DFT results

A C atom (in CF2; bonded to 2 F, and to O and Si of the surface) of reacted CF2 (inserted into a surface Si-O bond) on a-SiO$_{2}$ (4.1 OH/nm²) (surface coverage 0.69 nm⁻²) was studied in HSE06 ΔSCF on r²SCAN+rVV10 geometries (remark: its lab check passed, but had no case like this; one small patch, and a learned potential made the glass; the surface is metastable, as it has a lower form; other products may be lower), where its binding energy E$_{b}$ of the carbon 1s level with respect to the vacuum level of the surface without adsorbates (calibrated to one measured line) equals 296.35 eV.

Within PBEsol ΔSCF on r²SCAN+rVV10 geometries, a C atom (in C2H6N; bonded to 3 H and N; one of 2 alike) of the adsorbed product of the step Hf(NMe2)4 → Hf(NMe2)3* + NMe2* on clean monoclinic HfO$_{2}$($\bar{1}$11) surface (surface coverage 0.76 nm⁻²) (remark: its lab check passed, but had no case like this; the product may have lower forms) is found to have a binding energy E$_{b}$ of the carbon 1s level with respect to the vacuum level of the surface without adsorbates (calibrated to one measured line) of 289.90 eV.

Within r²SCAN ΔSCF on r²SCAN+rVV10 geometries, a C atom (in C2H5; bonded to 2 H and C, and to 2 Ru of the surface) of reacted EtI (split into C2H5 (on Ru) and I (on Ru)) on bare (0001)-oriented ruthenium surface (surface coverage 0.99 nm⁻²) (remark: its lab check passed, but had no case like this; other products may be lower) is found to have a BE(C 1s) relative to the Fermi edge with single-line experimental calibration of 283.95 eV.

A C atom (in a molecule with no bond to the surface; bonded to 3 H and O) of intact adsorbed MeOH on hydroxylated α-Al2O3(0001), with 15.3 bridging OH per nm² (coverage 0.73 per nm²) was studied in HSE06 ΔSCF on r²SCAN+rVV10 geometries, where its binding energy E$_{b}$ of the carbon 1s level with respect to the vacuum level of the surface without adsorbates (calibrated to one measured line) equals 291.08 eV.

A C atom (in C4H10N; bonded to 2 H, N and C; one of 2 alike) of reacted SiH3(NEt2) (split into SiH3 (on Si) and C4H10N (on Si)) on Si(100)-p(2×2) (clean, buckled dimers) (surface coverage 0.85 nm⁻²) was studied in HSE06 ΔSCF on r²SCAN+rVV10 geometries (remark: its lab check passed, but had no case like this; other products may be lower), where its binding energy E$_{b}$ of the carbon 1s level with respect to the vacuum level of the surface without adsorbates (calibrated to one measured line) equals 290.57 eV.

A C atom (bonded to 3 H and O) of intact adsorbed MeOH on bare (111)-oriented iridium surface (surface coverage 0.98 nm⁻²) was studied in RPBE ΔSCF on r²SCAN+rVV10 geometries, where its BE(C 1s) relative to the Fermi edge with single-line experimental calibration equals 285.96 eV.

A C atom (bonded to H and 2 C; one of 5 alike) of intact adsorbed aniline on Mo(110), with half a layer of O in threefold hollows (2×1) (coverage 0.89 per nm²) was studied in RPBE ΔSCF on r²SCAN+rVV10 geometries (remark: its lab check passed, but had no case like this), where its BE(C 1s) relative to the Fermi edge with single-line experimental calibration equals 284.39 eV.